Co7Fe (Im-3m) by r2SCAN → formation energy from the elements -0.1 eV atom⁻¹
Ni5Pt (C2/m) by r2SCAN → formation energy from the elements -0.1 eV atom⁻¹
BaCu3Ga (Imma) by r2SCAN → formation energy from the elements -0.1 eV atom⁻¹
Sr2AuZn3Ge4 (P-4m2) by r2SCAN → formation energy from the elements -0.4 eV atom⁻¹
Mg6Cu16Si7-type Ge7Ni16Ta6 by r2SCAN → formation energy from the elements -0.4 eV atom⁻¹
Mg2Rh3Ti (Cmmm) by r2SCAN → formation energy from the elements -0.8 eV atom⁻¹
Ac2O6ScV (P2_1/c) by r²SCAN+U → formation energy from the elements -3.6 eV atom⁻¹
copper(II) fluoride (Pbcn) by r²SCAN+U → formation energy from the elements -1.9 eV atom⁻¹; vs measured: CuF2 (P21/c): formation enthalpy -126.9 kcal/mol (298 K)
usovite-type Ba2CaCuF14V2 by r²SCAN+U → formation energy from the elements -3.5 eV atom⁻¹
AuCu2Ti (F-43m) by r2SCAN → formation energy from the elements -0.2 eV atom⁻¹
Nb4Ru (C2/m) by r2SCAN → formation energy from the elements -0.1 eV atom⁻¹
F6K5Rb (C2/m) by r2SCAN → formation energy from the elements -2.9 eV atom⁻¹
CuIrPt2 (Cmmm) by r2SCAN → formation energy from the elements -0.1 eV atom⁻¹
CoSn4 (I41/acd) by r2SCAN → formation energy from the elements 0.1 eV atom⁻¹
Br6KLaPb (P-31c) by r²SCAN+rVV10 → formation energy from the elements -1.8 eV atom⁻¹
As3Ba4KO (I4/mcm) by r²SCAN+rVV10 → formation energy from the elements -1.6 eV atom⁻¹
Ca2FeMoO6 (C2/m) by r²SCAN+U → formation energy from the elements -2.5 eV atom⁻¹
MnSn3 (Cmce) by r2SCAN → formation energy from the elements 0.0 eV atom⁻¹
F6SrZn (P-1) by r2SCAN → formation energy from the elements -2.5 eV atom⁻¹
CsLiRe2O8 (P-3m1) by r2SCAN → formation energy from the elements -2.0 eV atom⁻¹
Al6PdRhSr2 (R-3m) by r2SCAN → formation energy from the elements -0.6 eV atom⁻¹
OsCl3F (Pmma) by r²SCAN+rVV10 → formation energy from the elements -1.0 eV atom⁻¹
Ag8Ga4Y (I4/mmm) by r2SCAN → formation energy from the elements -0.1 eV atom⁻¹
As2N3Sr8 (C2/m) by r²SCAN+rVV10 → formation energy from the elements -0.9 eV atom⁻¹
CScY2Zn (P4/mmm) by r2SCAN → formation energy from the elements -0.4 eV atom⁻¹
Ca3Pt7Si2 (R-3m) by r2SCAN → formation energy from the elements -1.0 eV atom⁻¹
F7KLu2 (Cmmm) by r2SCAN → formation energy from the elements -4.1 eV atom⁻¹
CGaMgSc2 (P4/mmm) by r2SCAN → formation energy from the elements -0.5 eV atom⁻¹
MgSn5Te6 (C2/m) by r²SCAN+rVV10 → formation energy from the elements -0.4 eV atom⁻¹
La3PTe2 (C2/m) by r²SCAN+rVV10 → formation energy from the elements -1.9 eV atom⁻¹
Si3Y2 (Imm2) by r2SCAN → formation energy from the elements -0.7 eV atom⁻¹
Au6La2Si3 (P-62m) by r2SCAN → formation energy from the elements -0.6 eV atom⁻¹